Calculated properties

At the HSE06 hybrid DFT level, a Hf₄GaGeC₂(11-20) slab (P-6m2) (4.9 Å thick) (remark: doubtful: it includes the strain energy of another functional's geometry) shows a surface energy of 2.42 J/m². According to HSE06 hybrid DFT, oxygen at the fluorine position (site 3 of 4) in chromium pentafluoride (Pbcm) (site fraction 1/20) (remark: doubtful) has a calculated widest gap near the Fermi level of 2.964 eV.